With r2SCAN+rVV10//rev-vdW-DF2, we obtain for AlBr₂I adsorbed on an aluminum-terminated γ-TiAl(110) slab (remark: the same calculation in rev-vdW-DF2 missed its lab check; the slab's lower magnetic state isn't used) an adsorption energy (negative if bound) of -2.30 eV and a formation energy (against Al(s), HBr(g), HI(g) and H2(g)) of -5.33 eV. With rev-vdW-DF2, we obtain for Ti(CH3CH(CH3)O)4 adsorbed on Si-terminated C49-TiSi2(021) (axes a < c < b) (remark: this method missed its lab check) an adsorption energy (negative if bound) of -1.84 eV and a formation energy (against Ti(s), CH4(g), H2O(g) and H2(g)) of 2.40 eV. With vdW-DF2, we obtain for Cr(CO)₆ adsorbate on TiN(111) capped with a saturated NH layer in place of the next N layer (non-dissociative adsorption, θ = 1.08 nm⁻²) (remark: not checked against measurements; an idealized termination) an adsorption energy (negative if bound) of -0.39 eV. Calculations on Si(nPr)(OMe)3 adsorbed on Si0.5Ge0.5(100)-(2×1), with one H on each dimer atom (coverage 0.41 per nm², intact) with rev-vdW-DF2//r2SCAN+rVV10 (remark: not checked against measurements; one random arrangement of the alloy) yield an adsorption energy (negative if bound) of -0.47 eV.